Au4AgSn (010) (C2/m), 13.2 Å slab; mBEEF (remark: doubtful); density of states within about 0.2 eV of the Fermi energy 0.237 states/eV per atom
FeRhPdZn (110) (F-43m), 6.3 Å slab; GGA-PBEsol; density of states within about 0.2 eV of the Fermi energy 0.665 states/eV per atom; spin polarisation near the Fermi level -51.85 %; maximum atom-resolved spin moment 3.250 Bohr magnetons
Ba2SrTaO6 (C2/m); LDA; density of states within about 0.2 eV of the Fermi energy 1.039 states/eV per atom
CoNi5 (11-20) (P-6m2), 7.3 Å slab; GGA-PBEsol; density of states within about 0.2 eV of the Fermi energy 1.524 states/eV per atom; spin polarisation near the Fermi level -81.51 %; maximum atom-resolved spin moment 1.959 Bohr magnetons